1. ordered K₁.₅Na₀.₅Te₂O₅ (space group Pm, #6): AM05 electron effective mass m* 1.20 m_0
2. AlCsS₂ (space group C2/c, #15): r2SCAN+D4 electron effective mass m* 0.34 m_0
3. Al₅N₆Sc (space group P3m1, #156): r²SCAN electron effective mass m* 1.01 m_0
4. La₂O₆PdZn (space group R3̄, #148): PBEsol electron effective mass m* 1.81 m_0
5. Hf₃S₅Se₅Sn₂ (space group P3m1, #156): r2SCAN+D3(BJ) electron effective mass m* 0.44 m_0
6. B₂NP (space group P4̄m2, #115): PBEsol (remark: doubtful: the gap is so narrow that the bands may be inverted) electron effective mass m* 0.23 m_0
7. YPdP (space group F-43m): EV93 (remark: doubtful) electron effective mass m* 0.51 m_0
8. ordered Al₀.₇₅In₀.₂₅P₀.₂₅As₀.₂₅Sb₀.₅ (space group Amm2, #38): HSE06 electron effective mass m* 0.17 m_0